r²SCAN gives Ag2MgSnTe4 (I-42m, no. 121) (temperature: 300) a lattice contribution to the thermal conductivity at 300 K, maximized over direction (Boltzmann equation, r2SCAN functional) of 1.34 W/m·K, an average LTC at 300 K excluding isotope scattering, from r2SCAN Boltzmann transport calculations of 1.25 W/m·K, a r2SCAN four-phonon scattering fraction for heat-carrying modes at 300 K of 29 %, a κ-weighted median phonon MFP (r2SCAN, BTE, 300 K) of 51.6 nm, a κ_lat along the a axis at 300 K from the phonon Boltzmann equation in r2SCAN of 1.34 W/m·K and a lattice thermal conductivity along the b axis at 300 K (BTE, r2SCAN) of 1.34 W/m·K.

r²SCAN predicts that KGa5N5H (P3m1) (temperature: 300) has a lattice contribution to the thermal conductivity at 300 K, maximized over direction (Boltzmann equation, r2SCAN functional) of 54.31 W/m·K, an average LTC at 300 K excluding isotope scattering, from r2SCAN Boltzmann transport calculations of 43.13 W/m·K, a r2SCAN BTE 4ph share of heat-carrying phonon scattering at T = 300 K of 7.1 %, a κ-weighted median phonon MFP (r2SCAN, BTE, 300 K) of 72.1 nm, a κ_lat along the a axis at 300 K from the phonon Boltzmann equation in r2SCAN of 54.31 W/m·K and a lattice thermal conductivity along the b axis at 300 K (BTE, r2SCAN) of 54.31 W/m·K.

r2SCAN+rVV10 gives ordered Hg0.5Cd0.25Zn0.25S (I-42m, no. 121) (temperature: 300) a lattice contribution to the thermal conductivity at 300 K, maximized over direction (Boltzmann equation, r2SCAN functional) of 1.25 W/m·K, an average LTC at 300 K excluding isotope scattering, from r2SCAN Boltzmann transport calculations of 1.07 W/m·K, a relative weight of four-phonon processes in the scattering of heat-conducting phonons at 300 K from r2SCAN with van der Waals interactions of 39 %, a κ-weighted median phonon MFP (r2SCAN, BTE, 300 K) of 6.8 nm, a κ_lat along the a axis at 300 K from the phonon Boltzmann equation in r2SCAN of 1.25 W/m·K and a lattice thermal conductivity along the b axis at 300 K (BTE, r2SCAN) of 1.25 W/m·K.

r²SCAN predicts that Ra2YBiO6 (Fm-3m) (temperature: 300) has a lattice contribution to the thermal conductivity at 300 K, maximized over direction (Boltzmann equation, r2SCAN functional) of 3.80 W/m·K, an average LTC at 300 K excluding isotope scattering, from r2SCAN Boltzmann transport calculations of 3.80 W/m·K, a r2SCAN BTE 4ph share of heat-carrying phonon scattering at T = 300 K of 16.2 %, a κ-weighted median phonon MFP (r2SCAN, BTE, 300 K) of 9.6 nm, a κ_lat along the a axis at 300 K from the phonon Boltzmann equation in r2SCAN of 3.80 W/m·K and a lattice thermal conductivity along the b axis at 300 K (BTE, r2SCAN) of 3.80 W/m·K.

r2SCAN+rVV10 gives Ga3NaP4Sn (P3m1, no. 156) (temperature: 300) a lattice contribution to the thermal conductivity at 300 K, maximized over direction (Boltzmann equation, r2SCAN functional) of 12.17 W/m·K, an average LTC at 300 K excluding isotope scattering, from r2SCAN Boltzmann transport calculations of 9.18 W/m·K, a r2SCAN BTE 4ph share of heat-carrying phonon scattering at T = 300 K of 14.3 %, a κ-weighted median phonon MFP (r2SCAN, BTE, 300 K) of 40.1 nm, a κ_lat along the a axis at 300 K from the phonon Boltzmann equation in r2SCAN of 12.17 W/m·K and a lattice thermal conductivity along the b axis at 300 K (BTE, r2SCAN) of 12.17 W/m·K.

r2SCAN+rVV10 gives Rb2CdGeTe4 (I-42m) (temperature: 300) a lattice contribution to the thermal conductivity at 300 K, maximized over direction (Boltzmann equation, r2SCAN functional) of 1.37 W/m·K, an average LTC at 300 K excluding isotope scattering, from r2SCAN Boltzmann transport calculations of 0.93 W/m·K, a r2SCAN BTE 4ph share of heat-carrying phonon scattering at T = 300 K of 10.3 %, a κ-weighted median phonon MFP (r2SCAN, BTE, 300 K) of 15.1 nm, a κ_lat along the a axis at 300 K from the phonon Boltzmann equation in r2SCAN of 0.70 W/m·K and a lattice thermal conductivity along the b axis at 300 K (BTE, r2SCAN) of 0.70 W/m·K.

r²SCAN gives Ge3O8Ti (Cmmm, no. 65) (temperature: 300) a lattice contribution to the thermal conductivity at 300 K, maximized over direction (Boltzmann equation, r2SCAN functional) of 29.32 W/m·K, an average LTC at 300 K excluding isotope scattering, from r2SCAN Boltzmann transport calculations of 24.30 W/m·K, a r2SCAN BTE 4ph share of heat-carrying phonon scattering at T = 300 K of 3.9 %, a κ-weighted median phonon MFP (r2SCAN, BTE, 300 K) of 44.9 nm, a κ_lat along the a axis at 300 K from the phonon Boltzmann equation in r2SCAN of 20.94 W/m·K and a lattice thermal conductivity along the b axis at 300 K (BTE, r2SCAN) of 20.67 W/m·K.

r²SCAN predicts that AsCs2O6SbSr2 (P-3, no. 147) has a lattice contribution to the thermal conductivity at 300 K, maximized over direction (Boltzmann equation, r2SCAN functional) of 1.61 W/m·K.

r2SCAN+D4 predicts that Cl2Zr (P63/mmc, no. 194) (temperature: 300) has a lattice contribution to the thermal conductivity at 300 K, maximized over direction (Boltzmann equation, r2SCAN functional) of 37.44 W/m·K, an average LTC at 300 K excluding isotope scattering, from r2SCAN Boltzmann transport calculations of 27.73 W/m·K, a r2SCAN BTE 4ph share of heat-carrying phonon scattering at T = 300 K of 4.5 %, a κ-weighted median phonon MFP (r2SCAN, BTE, 300 K) of 70.8 nm, a κ_lat along the a axis at 300 K from the phonon Boltzmann equation in r2SCAN of 37.44 W/m·K and a lattice thermal conductivity along the b axis at 300 K (BTE, r2SCAN) of 37.44 W/m·K.

r2SCAN+rVV10 predicts that ordered Mg0.75Cd0.25Po (P-43m, no. 215) (temperature: 300) has a lattice contribution to the thermal conductivity at 300 K, maximized over direction (Boltzmann equation, r2SCAN functional) of 3.43 W/m·K, an average LTC at 300 K excluding isotope scattering, from r2SCAN Boltzmann transport calculations of 3.44 W/m·K, a relative weight of four-phonon processes in the scattering of heat-conducting phonons at 300 K from r2SCAN with van der Waals interactions of 28 %, a κ-weighted median phonon MFP (r2SCAN, BTE, 300 K) of 123.7 nm, a κ_lat along the a axis at 300 K from the phonon Boltzmann equation in r2SCAN of 3.43 W/m·K and a lattice thermal conductivity along the b axis at 300 K (BTE, r2SCAN) of 3.43 W/m·K.

r2SCAN+rVV10 predicts that Au2PdSe4Si (Ibam, no. 72) (temperature: 300) has a lattice contribution to the thermal conductivity at 300 K, maximized over direction (Boltzmann equation, r2SCAN functional) of 2.92 W/m·K, an average LTC at 300 K excluding isotope scattering, from r2SCAN Boltzmann transport calculations of 2.18 W/m·K, a r2SCAN BTE 4ph share of heat-carrying phonon scattering at T = 300 K of 19.1 %, a κ-weighted median phonon MFP (r2SCAN, BTE, 300 K) of 24.7 nm, a κ_lat along the a axis at 300 K from the phonon Boltzmann equation in r2SCAN of 0.78 W/m·K and a lattice thermal conductivity along the b axis at 300 K (BTE, r2SCAN) of 2.65 W/m·K.

r²SCAN gives ordered Zr0.5Ti0.5RuRhAl (R3m, no. 160) (temperature: 300) (remark: without scattering by electrons) a lattice contribution to the thermal conductivity at 300 K, maximized over direction (Boltzmann equation, r2SCAN functional) of 20.49 W/m·K, an average LTC at 300 K excluding isotope scattering, from r2SCAN Boltzmann transport calculations of 21.90 W/m·K, a κ_lat along the a axis at 300 K from the phonon Boltzmann equation in r2SCAN of 20.49 W/m·K, a lattice thermal conductivity along the b axis at 300 K (BTE, r2SCAN) of 20.49 W/m·K and a c-axis κ_lat at 300 K from first-principles Boltzmann transport (r²SCAN) of 20.38 W/m·K.

r²SCAN predicts that Cu2Li4S8TaV (P-4m2, no. 115) (temperature: 300) has a lattice contribution to the thermal conductivity at 300 K, maximized over direction (Boltzmann equation, r2SCAN functional) of 7.68 W/m·K, an average LTC at 300 K excluding isotope scattering, from r2SCAN Boltzmann transport calculations of 4.23 W/m·K, a r2SCAN BTE 4ph share of heat-carrying phonon scattering at T = 300 K of 20.7 %, a κ-weighted median phonon MFP (r2SCAN, BTE, 300 K) of 45.8 nm, a κ_lat along the a axis at 300 K from the phonon Boltzmann equation in r2SCAN of 2.45 W/m·K and a lattice thermal conductivity along the b axis at 300 K (BTE, r2SCAN) of 2.45 W/m·K.

r2SCAN+rVV10 predicts that S2TeZn3 (Cmc21, no. 36) (temperature: 300) has a lattice contribution to the thermal conductivity at 300 K, maximized over direction (Boltzmann equation, r2SCAN functional) of 15.54 W/m·K, an average LTC at 300 K excluding isotope scattering, from r2SCAN Boltzmann transport calculations of 15.88 W/m·K, a r2SCAN BTE 4ph share of heat-carrying phonon scattering at T = 300 K of 19.6 %, a κ-weighted median phonon MFP (r2SCAN, BTE, 300 K) of 249.1 nm, a κ_lat along the a axis at 300 K from the phonon Boltzmann equation in r2SCAN of 14.54 W/m·K and a lattice thermal conductivity along the b axis at 300 K (BTE, r2SCAN) of 14.33 W/m·K.

r2SCAN+rVV10 predicts that ordered Ga0.2Al0.8P (R3m, no. 160) (temperature: 300, grain: 20) has a lattice contribution to the thermal conductivity at 300 K, maximized over direction (Boltzmann equation, r2SCAN functional) of 64.98 W/m·K, an average LTC at 300 K excluding isotope scattering, from r2SCAN Boltzmann transport calculations of 54.16 W/m·K, a r2SCAN BTE 4ph share of heat-carrying phonon scattering at T = 300 K of 7.5 %, a κ-weighted median phonon MFP (r2SCAN, BTE, 300 K) of 238.3 nm, a κ_lat along the a axis at 300 K from the phonon Boltzmann equation in r2SCAN of 64.98 W/m·K and a lattice thermal conductivity along the b axis at 300 K (BTE, r2SCAN) of 64.98 W/m·K.

r2SCAN+rVV10 gives Cs2HgSnTe4 (Fddd) (temperature: 300) a lattice contribution to the thermal conductivity at 300 K, maximized over direction (Boltzmann equation, r2SCAN functional) of 0.32 W/m·K, an average LTC at 300 K excluding isotope scattering, from r2SCAN Boltzmann transport calculations of 0.26 W/m·K, a r2SCAN BTE 4ph share of heat-carrying phonon scattering at T = 300 K of 22.0 %, a κ-weighted median phonon MFP (r2SCAN, BTE, 300 K) of 6.5 nm, a κ_lat along the a axis at 300 K from the phonon Boltzmann equation in r2SCAN of 0.32 W/m·K and a lattice thermal conductivity along the b axis at 300 K (BTE, r2SCAN) of 0.20 W/m·K.

r²SCAN predicts that AlLa2O6Sc (P21/c, no. 14) (temperature: 300) has a lattice contribution to the thermal conductivity at 300 K, maximized over direction (Boltzmann equation, r2SCAN functional) of 5.19 W/m·K, an average LTC at 300 K excluding isotope scattering, from r2SCAN Boltzmann transport calculations of 4.74 W/m·K, a r2SCAN BTE 4ph share of heat-carrying phonon scattering at T = 300 K of 7.0 %, a κ-weighted median phonon MFP (r2SCAN, BTE, 300 K) of 34.7 nm, a κ_lat along the a axis at 300 K from the phonon Boltzmann equation in r2SCAN of 5.19 W/m·K and a lattice thermal conductivity along the b axis at 300 K (BTE, r2SCAN) of 4.90 W/m·K.

r2SCAN+rVV10 predicts that Be2Te3Zn (P3m1, no. 156) (temperature: 300) has a lattice contribution to the thermal conductivity at 300 K, maximized over direction (Boltzmann equation, r2SCAN functional) of 26.30 W/m·K, an average LTC at 300 K excluding isotope scattering, from r2SCAN Boltzmann transport calculations of 26.53 W/m·K, a r2SCAN BTE 4ph share of heat-carrying phonon scattering at T = 300 K of 10.0 %, a κ-weighted median phonon MFP (r2SCAN, BTE, 300 K) of 109.5 nm, a κ_lat along the a axis at 300 K from the phonon Boltzmann equation in r2SCAN of 26.30 W/m·K and a lattice thermal conductivity along the b axis at 300 K (BTE, r2SCAN) of 26.30 W/m·K.

r²SCAN gives B2IrO6Sc (R-3, no. 148) (temperature: 300) a lattice contribution to the thermal conductivity at 300 K, maximized over direction (Boltzmann equation, r2SCAN functional) of 25.29 W/m·K, an average LTC at 300 K excluding isotope scattering, from r2SCAN Boltzmann transport calculations of 22.86 W/m·K, a r2SCAN BTE 4ph share of heat-carrying phonon scattering at T = 300 K of 2.5 %, a κ-weighted median phonon MFP (r2SCAN, BTE, 300 K) of 71.5 nm, a κ_lat along the a axis at 300 K from the phonon Boltzmann equation in r2SCAN of 25.29 W/m·K and a lattice thermal conductivity along the b axis at 300 K (BTE, r2SCAN) of 25.29 W/m·K.

r²SCAN predicts that B2Se4Zn (I-4, no. 82) (temperature: 300, grain: 20) has a lattice contribution to the thermal conductivity at 300 K, maximized over direction (Boltzmann equation, r2SCAN functional) of 14.42 W/m·K, an average LTC at 300 K excluding isotope scattering, from r2SCAN Boltzmann transport calculations of 13.45 W/m·K, a r2SCAN BTE 4ph share of heat-carrying phonon scattering at T = 300 K of 3.4 %, a κ-weighted median phonon MFP (r2SCAN, BTE, 300 K) of 113.7 nm, a κ_lat along the a axis at 300 K from the phonon Boltzmann equation in r2SCAN of 11.81 W/m·K and a lattice thermal conductivity along the b axis at 300 K (BTE, r2SCAN) of 11.81 W/m·K.

r²SCAN gives O4SbSc (Cmmm, no. 65) (temperature: 300) a lattice contribution to the thermal conductivity at 300 K, maximized over direction (Boltzmann equation, r2SCAN functional) of 52.46 W/m·K, an average LTC at 300 K excluding isotope scattering, from r2SCAN Boltzmann transport calculations of 34.60 W/m·K, a r2SCAN BTE 4ph share of heat-carrying phonon scattering at T = 300 K of 3.7 %, a κ-weighted median phonon MFP (r2SCAN, BTE, 300 K) of 66.2 nm, a κ_lat along the a axis at 300 K from the phonon Boltzmann equation in r2SCAN of 20.15 W/m·K and a lattice thermal conductivity along the b axis at 300 K (BTE, r2SCAN) of 30.62 W/m·K.

r²SCAN predicts that BiNb3NiO13Pb3 (Pc, no. 7) (temperature: 300) (remark: without scattering by spins) has a lattice contribution to the thermal conductivity at 300 K, maximized over direction (Boltzmann equation, r2SCAN functional) of 1.38 W/m·K, an average LTC at 300 K excluding isotope scattering, from r2SCAN Boltzmann transport calculations of 1.19 W/m·K, a κ_lat along the a axis at 300 K from the phonon Boltzmann equation in r2SCAN of 1.12 W/m·K, a lattice thermal conductivity along the b axis at 300 K (BTE, r2SCAN) of 1.38 W/m·K and a c-axis κ_lat at 300 K from first-principles Boltzmann transport (r²SCAN) of 1.06 W/m·K.

r²SCAN predicts that AlReSi (I4mm, no. 107) (temperature: 300) has a lattice contribution to the thermal conductivity at 300 K, maximized over direction (Boltzmann equation, r2SCAN functional) of 24.62 W/m·K, an average LTC at 300 K excluding isotope scattering, from r2SCAN Boltzmann transport calculations of 24.35 W/m·K, a r2SCAN BTE 4ph share of heat-carrying phonon scattering at T = 300 K of 2.2 %, a κ-weighted median phonon MFP (r2SCAN, BTE, 300 K) of 68.4 nm, a κ_lat along the a axis at 300 K from the phonon Boltzmann equation in r2SCAN of 24.62 W/m·K and a lattice thermal conductivity along the b axis at 300 K (BTE, r2SCAN) of 24.62 W/m·K.

r2SCAN+rVV10 predicts that Ca5Sb2Te2 (Cmce, no. 64) has a lattice contribution to the thermal conductivity at 300 K, maximized over direction (Boltzmann equation, r2SCAN functional) of 1.18 W/m·K.